Simulation summary

Task: estimate the r2SCAN on HSE06 geometries result for the Ba_Hf–Nb_Hf pair in monoclinic HfO2 (charge -2, spin 1/2, about C1 symmetry, nucleus: O with 3 Hf at 2.02 to 2.38 Å, 1 O at 2.32 Å and 1 Nb at 2.38 Å, 2.38 Å from the atom with the most spin).
Answer: e²qQ/h for ¹⁷O 1.63 MHz and N↑ − N↓ in the atom's Voronoi cell 0.024 electrons

Task: estimate the DD-PBE0 on HSE06 geometries result for the Si_Hf–H_i pair in ordered Hf0.5Zr0.5O2 (Pc) (polar orthorhombic phase, Hf and Zr in alternate (001) planes, charge 0, spin 1/2, about C1 symmetry, nucleus: O with 1 Si at 1.64 Å, 1 Hf at 2.21 Å and 1 Zr at 2.22 Å, 1.64 Å from the atom with the most spin) (remark: this charge is never the stable one; the sign means little, as η is near 1).
Answer: e²qQ/h for ¹⁷O -2.91 MHz

Q: What does r2SCAN on HSE06 geometries give for Be_Al in alpha-Al2O3 (charge +1, spin 1, about C1 symmetry, nucleus: O with 4 Al at 1.88 to 2.02 Å, 2.45 Å from the atom with the most spin)?
A: The e²qQ/h for ¹⁷O is -1.18 MHz and the N↑ − N↓ in the atom's Voronoi cell is 0.167 electrons.

Task: estimate the r2SCAN on HSE06 geometries result for the N_O–Sc_Zr pair in m-ZrO2 (charge -1, spin 1/2, on the O site with 4 Zr at a mean 2.21 Å, about C1 symmetry, nucleus: O with 3 Zr at 2.13 to 2.25 Å and 1 Sc at 2.20 Å, 2.75 Å from the atom with the most spin) (remark: this charge is never the stable one).
Answer: e²qQ/h for ¹⁷O -0.74 MHz and N↑ − N↓ in the atom's Voronoi cell 0.032 electrons